DFT results

Compound & Symmetry & Case & Theory & Remark & Energy relative to the P-3m1 ordering with 29% unlike pairs [meV per atom] \\
\hline
Y2Ge2Te5 & P-3m1 & P-3m1 order with 43% unlike pairs & optB88-vdW & doubtful: it includes the strain energy of another functional's geometry & 9.967 \\